monoclinic Pd2PtGa2 [C2] by mBEEF → computed energy band gap 0.00 eV
cubic La3Cu3Bi4 [I-43d] by HSE06 → computed energy band gap 0.54 eV
AuCl3 [P21/c], at 1 GPa by GW (G0W0 from PBEsol) → computed energy band gap 2.63 eV
tetragonal ordered TaW0.8Mo0.2 [P4/mmm], -3% uniaxial strain parallel to [110] by TASK → computed energy band gap 0.00 eV
monoclinic ordered Hf0.5Ti0.5S1.5Se0.5 [Pm], (100) in-plane biaxial strain of +1% by HSE06+D3 → computed energy band gap 0.90 eV
monoclinic PS3F [Pc], (100) in-plane biaxial strain of +2.4% by r²SCAN → computed energy band gap 2.52 eV
monoclinic BaLaAlS4 [P21/m] by M11 → computed energy band gap 7.37 eV
rhombohedral Ge2S3H2 [R-3], +1.5% equibiaxial strain in (0001), other strain components zero by MN12-SX → computed energy band gap 3.25 eV